According to HSE06 hybrid DFT, a PdAg$_{3}$(0001) slab [P6$_{3}$/mmc] (11.6 Å film) has a computed electronic band gap of 0.00 eV.
According to HSE06 hybrid DFT, BaMgAsH [P3m1] has a computed electronic band gap of 2.47 eV.